{"compound": "InGaZnO4 (amorphous, low density, 4.75 g/cm³)", "system": "Zn atom (bonded to 4 O; 3.42 Å from the defect) at an O vacancy (charge 0; the missing O was bonded to 2 In and 1 Ga; nearest metals In at 1.7 Å, Ga at 1.7 Å, In at 1.8 Å, Zn at 3.4 Å and In at 3.8 Å)", "method": "r²SCAN", "remark": "not checked against measurements; a learned potential made the glass; with the core hole its sign may differ", "initial-state Zn 1s binding-energy shift (relative to its element's mean in the defect-free film) [eV]": -0.14, "initial-state Zn 1s binding-energy shift (relative to the same atom without the defect) [eV]": 0.02}